Computed values

According to GGA-PBEsol, a neutral vacancy on the Ge sublattice (V_{Ge}) (site 2 of 9) in Sn7Ge9 (P3m1) (48-atom cell, Ge-rich) (remark: doubtful) has a formation energy E_f of 1.08 eV.